DFT results

At the HSE06 level, chalcopyrite CuAlTe2 shows an enthalpy of formation of -0.51 eV atom⁻¹.